Computed values

Crystal  Space group  System  lab value  Theory  Calculated smallest direct gap [eV]
PbSrZr2O6  P4/mmm  -  -  HSE06@PBE  4.499
Sc2GaAlO6  P-6m2  -  -  SCAN  3.966
In3Ga2P3As2  Imm2  (010) in-plane biaxial strain of +1.5%, no out-of-plane cell relaxation  -  DFT-HSE06  1.137
theta-Al2O3  -  -  Al2O3 (hR10, R-3c): band gap = 8.7 eV (ceramic, >99% purity)  DFT-PBE  4.969
ZnSc2O4  Fd-3m  (001) plane strained biaxially by +2%  -  B3LYP  5.119
CaMgSc4Se8  F-43m  -  -  DFT-PBEsol  1.429
InAlN2  P3m1  -3% uniaxial deformation along [0001]  Al0.5In0.5N (alloy, wurtzite, P63mc): optical gap = 2.56 eV (film, sputtered on sapphire, degenerate n-type 10^20-10^21 cm-3, Burstein-Moss shifted)  DFT-HSE06  1.928
CdZnTe2  P3m1  -  -  DFT-HSE06  1.457
Cs2NaBiI6  Fm-3m  (111) plane strained biaxially by +1.5%  -  revPBE+D3(BJ)  2.244
Cd2ZnTe3  Cm  uniaxial ε_[001] = +1%, ε_⊥ = 0  -  HSE06@PBE  1.257
SnBi2Te4  -  sheet  -  DFT-r2SCAN  1.001
In3AlO6  R3  -  -  DFT-PBE  2.054